Simulation summary

r²SCAN+rVV10 gives shcherbinaite (vanadium pentoxide) a single-crystal elastic constant C11 of 270 GPa, a single-crystal elastic constant C12 of 131 GPa, a single-crystal elastic constant C13 of 41.8 GPa, a single-crystal elastic constant C22 of 221 GPa, a single-crystal elastic constant C23 of 56.9 GPa and a single-crystal elastic constant C33 of 48.8 GPa. r²SCAN gives TaPd5Zn4 [P4/mmm] a single-crystal elastic constant C11 of 275 GPa, a single-crystal elastic constant C12 of 103 GPa, a single-crystal elastic constant C13 of 148 GPa, a single-crystal elastic constant C33 of 206 GPa, a single-crystal elastic constant C44 of 94.2 GPa and a single-crystal elastic constant C66 of 52.1 GPa.